Simulation summary

- CsRb3Cd2Sn2Te8 (#16): optB86b-vdW theoretical band gap 0.9 eV
- Cs2OsCl5Br (100) surface (#107), 10.9 Å film: HSE12s theoretical band gap 1.6 eV
- Hf2Nb2C3 (001) surface (#12), 5.3 Å film: HSE06 theoretical band gap 0.0 eV
- stannite-type Cu2ZnGeTe4: AM05 theoretical band gap 0.0 eV
- Au2HgSiSTe2Se (#8): sX-LDA theoretical band gap 0.8 eV
- Ti2Ge (#189): HSE06 theoretical band gap 0.0 eV
- Sc3NiGa3Ge2 (10-10) surface (#189), 22.9 Å film: HSEsol theoretical band gap 0.0 eV
- LaNiGe (100) surface (#129), 4.2 Å film: r²SCAN theoretical band gap 0.0 eV
- AgCuF3 (001) surface (#62), 11.0 Å film: HSE06 theoretical band gap 2.8 eV
- YPt2Ge2 (#129): HSE06 theoretical band gap 0.0 eV
- Ti2Pd2Ag (100) surface (#127), 7.4 Å film: HISS theoretical band gap 0.0 eV
- La6IrRhO14 (#12): HSE06 (remark: doubtful) theoretical band gap 0.9 eV
- Rb2LaOsO6 (Fm-3m), (110) surface, 6.0 Å film: HSE06 theoretical band gap 0.0 eV
- YRu4P2 (P42/mnm): HSE06 theoretical band gap 0.0 eV
- MgV5Ru6, (001) slab, about 13 Å thick ({110} on the underlying cubic axes): vdW-DF3-opt1 theoretical band gap 0.0 eV
- In4AlAs3Sb2 (Cm), (010) surface, 8.7 Å film: HSE06 theoretical band gap 1.5 eV
- InGaAl2P4 (100) surface (#121), 11.1 Å film: HSE12 theoretical band gap 2.1 eV
- Sc2InSe (#166): HISS theoretical band gap 0.0 eV
- SrGe2I6 (#12): HSE12 theoretical band gap 3.2 eV
- MgCu4P2 (#136): HSE06 theoretical band gap 0.0 eV
- In4AlSb5 (100) surface (#119), 4.6 Å film: HSE06 theoretical band gap 1.6 eV
- β-CuI (#164), two-dimensional structure, 2 layers: rVV10 theoretical band gap 1.6 eV; vs experiment: bulk CuI (F-43m): band gap = 2.95 eV (298 K)
- Ti4TaAl5 (P4/mmm), (110) surface, 5.9 Å film: HISS theoretical band gap 0.0 eV
- Hg5S2Te3 (I-4m2), (100) surface, 8.9 Å film: PBEsol (remark: doubtful: the cells may differ in a second way, such as a distortion that only some of them made, so their differences needn't come from the stated change) theoretical band gap 0.4 eV